Simulation summary

At the RPBE//rev-vdW-DF2 level, the surface reaction SiH3SiHSiH3_ads → SiH3SiH_ads + SiH3_ads on NbSi2(10-12), Si termination shows a forward activation barrier from the adsorbed reactant of 0.22 eV.
At the optB88-vdW//rev-vdW-DF2 level, the reaction SiH2* → SiH* + H* on Ni/Si-terminated NiSi(111) (remark: the same calculation in rev-vdW-DF2 missed its lab check; the saddle has no imaginary mode on a rigid slab; the surface itself rearranges) shows a forward activation barrier from the adsorbed reactant of 0.41 eV.
At the optB88-vdW//rev-vdW-DF2 level, the bond scission of adsorbed CH3CH(CH3)OH that gives CH3CH(CH2)OH* and H* on molybdenum (110) (remark: the same calculation in rev-vdW-DF2 missed its lab check) shows a forward activation barrier from the adsorbed reactant of 0.77 eV and an E_a,app (from the gas-phase reactant) of -0.31 eV.
According to r2SCAN+rVV10//rev-vdW-DF2, CHCCHCHC* → CCHCHC* + CH* on Rh(111) (remark: the same calculation in rev-vdW-DF2 missed its lab check; the slab's lower magnetic state isn't used) has a forward activation barrier from the adsorbed reactant of 0.80 eV.
At the RPBE//rev-vdW-DF2 level, CH3C(CH2)NH2* → CH2C(CH2)NH2* + H* on the Mo/N-terminated β-Mo2N(001) surface shows a forward activation barrier from the adsorbed reactant of 0.60 eV and an E_a,app (from the gas-phase reactant) of -0.14 eV.
According to rev-vdW-DF2, the reaction RhCl3* → RhCl2* + Cl* on Si-terminated MnP-type RhSi(011) (axes b < a < c) precovered with 3.8 N(CH3)2 per nm² (slab cell with a surface area of 1.58 nm²) (remark: this method missed its lab check on clean surfaces' barriers; the layer rearranges into a higher form than its reference, and a lower one may exist; an adsorbed state may be short-lived; it may split as it lands) has a forward activation barrier from the adsorbed reactant of 0.25 eV.
At the r2SCAN+rVV10//rev-vdW-DF2 level, AlFI* → AlI* + F* on Al/Ir-terminated IrAl(110) (remark: the same calculation in rev-vdW-DF2 missed its lab check) shows a forward activation barrier from the adsorbed reactant of 1.09 eV.
At the r2SCAN+rVV10//rev-vdW-DF2 level, the elementary step *CN → *C + *N on Ru(0001) in the presence of 3.9 preadsorbed CN per nm² (slab cell with a surface area of 1.02 nm²) (remark: the same calculation in rev-vdW-DF2 missed its lab check on clean surfaces' barriers) shows a forward activation barrier from the adsorbed reactant of 1.55 eV, a transition-state energy relative to the separately adsorbed products of 2.20 eV and a transition-state energy relative to that on the clean surface, both referenced to the gas phase of 0.68 eV.
At the optB88-vdW//rev-vdW-DF2 level, the bond scission of adsorbed BH3 that gives BH2* and H* on nickel (111) (remark: the same calculation in rev-vdW-DF2 missed its lab check) shows a forward activation barrier from the adsorbed reactant of 0.26 eV and an E_a,app (from the gas-phase reactant) of -1.85 eV.
According to RPBE//rev-vdW-DF2, the reaction Si2Cl6* → 2 SiCl3* on Si-terminated Mo3Si(110) (remark: only an estimate, as no saddle converged; the reactant is unbound in this method, so this means little) has a forward activation barrier from the adsorbed reactant of 0.69 eV.
According to optB88-vdW//rev-vdW-DF2, CH3N(C)CH2C(a) → CH3NC(a) + CH2C(a), CoAl(110), Al/Co termination (remark: the same calculation in rev-vdW-DF2 missed its lab check) has a forward activation barrier from the adsorbed reactant of 0.95 eV.
According to RPBE//rev-vdW-DF2, the reaction PH* → H* + P* on Co(0001) (remark: the path may rise further; only an estimate, as no saddle converged) has a forward activation barrier from the adsorbed reactant of 0.14 eV.
According to r2SCAN+rVV10//rev-vdW-DF2, the reaction chain-C6* → 2 CCC* on Ni-terminated δ-Ni2Si(100) (axes b < a < c) (chain-C6: a chain of bare carbon atoms) (remark: the same calculation in rev-vdW-DF2 missed its lab check; the surface itself rearranges; a much lower path may exist) has a forward activation barrier from the adsorbed reactant of 1.87 eV.
At the optB88-vdW//rev-vdW-DF2 level, the reaction (EtCp)* → cyclo[C(CHCH3)CHCHCHCH]* + H* on Ir(111) (remark: the same calculation in rev-vdW-DF2 missed its lab check) shows a forward activation barrier from the adsorbed reactant of 0.51 eV.
At the RPBE//rev-vdW-DF2 level, the surface reaction CH3NCCH_ads → CH3N_ads + CHC_ads on RuAl(100), Al termination shows a forward activation barrier from the adsorbed reactant of 1.24 eV.
According to optB88-vdW//rev-vdW-DF2, the reaction Ti(cyclo[CCHCHCHCH])* → Ti* + cyclo[CCHCHCHCH]* on Si-terminated C54-TiSi2(111) precovered with 8.8 Si per nm² (slab cell with a surface area of 1.36 nm²) (remark: the same calculation in rev-vdW-DF2 missed its lab check on clean surfaces' barriers; the surface itself rearranges; the saddle is mainly another motion than the bond's breaking) has a forward activation barrier from the adsorbed reactant of 2.79 eV, a transition-state energy relative to the separately adsorbed products of 0.92 eV and a transition-state energy relative to that on the clean surface, both referenced to the gas phase of -0.05 eV.
According to rev-vdW-DF2, the reaction Co(CO)* → Co* + CO* on Co/Si-terminated CoSi(100) precovered with 9.4 SiCl per nm² (1.17 nm² cell) (remark: this method missed its lab check on clean surfaces' barriers; the layer rearranges into a higher form than its reference, and a lower one may exist; the barrier may be too high, as the path starts above the reactants' lowest state) has a forward activation barrier from the adsorbed reactant of 1.66 eV and a transition-state energy relative to the separately adsorbed products of 1.45 eV.
At the RPBE//rev-vdW-DF2 level, the reaction TaCl* → Ta* + Cl* on N-terminated ε-TaN(10-11) shows a forward activation barrier from the adsorbed reactant of 0.92 eV.
At the optB88-vdW//rev-vdW-DF2 level, the reaction Ti(HCl)(NH2)Cl3* → Ti(NH2)Cl3* + HCl* on N/Ti-terminated TiN(100) (remark: the same calculation in rev-vdW-DF2 missed its lab check; freeing the products takes more than this barrier; only an estimate, as no saddle converged; a reactant or product has no intact minimum) shows a forward activation barrier from the adsorbed reactant of 0.10 eV.
At the RPBE//rev-vdW-DF2 level, Al(C2H5)2Cl(a) → Al(C2H5)Cl(a) + C2H5(a), NiAl(110), Al/Ni termination shows a forward activation barrier from the adsorbed reactant of 0.39 eV and an E_a,app (from the gas-phase reactant) of 0.15 eV.
According to RPBE//rev-vdW-DF2, SiBrCl(a) → SiBr(a) + Cl(a) on the Si-terminated (112) face of the tetragonal polymorph of MoSi2 has a forward activation barrier from the adsorbed reactant of 0.30 eV.
According to rev-vdW-DF2, CH3NH(a) → CH3(a) + NH(a), CoSi2(110), Co/Si termination (remark: this method missed its lab check) has a forward activation barrier from the adsorbed reactant of 2.14 eV.
According to r2SCAN+rVV10//rev-vdW-DF2, the reaction SiClCH3* → SiCH3* + Cl* on Si-terminated IrSi(011) (axes b < a < c) (remark: the same calculation in rev-vdW-DF2 missed its lab check) has a forward activation barrier from the adsorbed reactant of 0.28 eV.
According to rev-vdW-DF2, the reaction CH4* → CH3* + H* on Al-terminated θ-CuAl2(001) precovered with 4.1 CH3 per nm² (slab cell with a surface area of 1.46 nm²) (remark: this method missed its lab check on clean surfaces' barriers; the surface itself rearranges) has a forward activation barrier from the adsorbed reactant of 1.52 eV, a transition-state energy relative to the separately adsorbed products of 1.32 eV, an E_a,app (from the gas-phase reactant) of 1.32 eV and a transition-state energy relative to that on the clean surface, both referenced to the gas phase of 0.00 eV.
At the rev-vdW-DF2 level, the reaction Ti(N(CH3)2)Cl* → Ti(N(CH3)2)* + Cl* on Al-terminated γ-TiAl(110) (remark: this method missed its lab check) shows a forward activation barrier from the adsorbed reactant of 0.98 eV.
According to rev-vdW-DF2, scission of chemisorbed CH3CH2CH2CH3 into adsorbed CH3CH2CH2CH2 and adsorbed H on CsCl-type RuSi(110) with Ru/Si termination (remark: this method missed its lab check) has a forward activation barrier from the adsorbed reactant of 1.03 eV and an E_a,app (from the gas-phase reactant) of 0.57 eV.
According to optB88-vdW//rev-vdW-DF2, CH3C* → CH2C* + H* on Si/Ti-terminated Ti5Si3(0001) (remark: the same calculation in rev-vdW-DF2 missed its lab check; the program warned about an electronic state; the barrier may be too low, as DFT didn't follow the whole path) has a forward activation barrier from the adsorbed reactant of 0.83 eV.
According to r2SCAN+rVV10//rev-vdW-DF2, the reaction WO2(C2H4)Cl* → WO2Cl* + C2H4* on W(110) (remark: the same calculation in rev-vdW-DF2 missed its lab check) has a forward activation barrier from the adsorbed reactant of 0.90 eV.